DFT results

## NaYPu2S4 [P2/m]
r2SCAN results
ΔH_f: -2.12 eV atom⁻¹

## strontium tin oxide (SrSnO3) [C2/c]
r2SCAN results
ΔH_f: -2.37 eV atom⁻¹

## barium magnesium bromide (BaMgBr4) [I41/a]
r2SCAN+rVV10 results
ΔH_f: -2.08 eV atom⁻¹

## intermetallic Au2ZnGa8 [C2/m]
r2SCAN results
ΔH_f: 0.00 eV atom⁻¹